Calculated properties

compound & space group & functional & result \\
\hline
PbCaBa2Te4 & P2/m, No. 10 & HSE06 & computed electronic band gap 2.55 eV \\
IrBaGe3 & I4mm, No. 107 & MS-B86bl & E_form -0.55 eV/atom \\